Calculated properties

PET-OMat-S (machine-learned potential) predicts that a neutral vacant gallium site (site 1 of 5) in La2AuGa7 (P-4m2, no. 115) (30-atom cell, μi = μi(pure element)) has a formation energy E_f of 0.66 eV. DFT-HSE06 gives a neutral Ge vacancy (next to 3 Ge, 2 Si, 2 Ti and 3 V) in Ti3VGe4Si4 (C2) (36-atom cell, from the pure elements) (remark: doubtful: it includes the strain energy of another functional's geometry) a formation energy E_f of 1.87 eV. DFT-r2SCAN predicts that a neutral vacant gallium site (site 3 of 3) in InGa2P3 (P2, no. 3) (24-atom cell, μi = μi(pure element)) has a formation energy E_f of 4.57 eV. r2SCAN+rVV10 gives a neutral vacant carbon site (next to 3 Hf, 2 Nb and 1 Ta) in Hf3Ta2NbC6 (P-1, no. 2) (24-atom cell, μi = μi(pure element)) a formation energy E_f of 1.45 eV. DFT-PBEsol predicts that neutral boron in an interstitial position in NbRh2Cu (P4/mmm, no. 123) (32-atom cell, μi = μi(pure element)) has a formation energy E_f of 1.02 eV. DFT-r2SCAN gives a neutral vacant cobalt site (site 1 of 3) in Fe13Co3 (P4/mmm, no. 123) (32-atom supercell, Co-rich conditions) a formation energy E_f of 2.92 eV. DFT-PBEsol predicts that a neutral vacant oxygen site (3-fold site) in NiBi2PtO6 (R3, no. 146) (30-atom cell, μi = μi(pure element)) has a formation energy E_f of 2.49 eV. PET-OMat-S+D3(BJ) (machine-learned potential) predicts that neutral argon in an interstitial position in TlGaO2 (Ima2, no. 46) (32-atom cell, μi = μi(pure element)) has a formation energy E_f of 3.65 eV.